{"compound": "monoclinic potassium chlorate(V)", "method": "optB86b-vdW", "formation energy [eV/atom]": -0.86, "measured": "formation enthalpy -93.5 kcal/mol, or -0.8109 eV/atom (monoclinic, 298 K)"}
{"compound": "KBaB5O9", "space_group": "P21/c", "method": "PBE+D3", "formation energy [eV/atom]": -2.59}